Simulation summary

- wurtzite gallium nitride (P6_3mc), Zn_Ga, charge 0, spin 1/2, about Cs symmetry, nucleus: Ga with 4 N at 1.93 to 1.95 Å, 1.94 Å from the atom with the most spin, mean of 2 alike: DD-PBE0 on HSE06 geometries CQ(⁶⁹Ga) 7.95 MHz, N↑ − N↓ in the atom's Voronoi cell -0.004 electrons